When tetragonal Sc4Rh [I4/m, No. 87] is calculated with r2SCAN, the elastic modulus c11 is 99.7 GPa, the elastic modulus c12 is 46.2 GPa, the elastic modulus c13 is 52.0 GPa, the elastic modulus c33 is 132 GPa, the elastic modulus c44 is 39.9 GPa and the elastic modulus c66 is 27.3 GPa. When Cs3CoBr5 [I4/mcm] is calculated with r2SCAN+U+rVV10, the elastic modulus c11 is 21.6 GPa, the elastic modulus c12 is 8.2 GPa, the elastic modulus c13 is 12.0 GPa, the elastic modulus c33 is 23.1 GPa, the elastic modulus c44 is 12.2 GPa and the elastic modulus c66 is 9.1 GPa. When marcasite-type osmium diantimonide is calculated with r2SCAN, the elastic modulus c11 is 275 GPa, the elastic modulus c12 is 96.5 GPa, the elastic modulus c13 is 88.9 GPa, the elastic modulus c22 is 336 GPa, the elastic modulus c23 is 40.6 GPa and the elastic modulus c33 is 217 GPa. We ran r2SCAN+rVV10 on Ba2Au2Bi3 [C2/m] and found that its elastic modulus c11 is 85.0 GPa, its elastic modulus c12 is 37.1 GPa, its elastic modulus c13 is 34.3 GPa, its elastic modulus c22 is 67.9 GPa, its elastic modulus c23 is 38.2 GPa and its elastic modulus c33 is 81.6 GPa.